DFT results

At the r²SCAN level, hexagonal Mn₂Sr₃As₃H (space group P6̄2m, no. 189) shows a calculated minimum vertical gap between the valence and conduction bands of 0.78 eV.
According to HSE, monoclinic In₂MgSe₄ (space group P2₁/m, no. 11) has a calculated minimum vertical gap between the valence and conduction bands of 1.84 eV.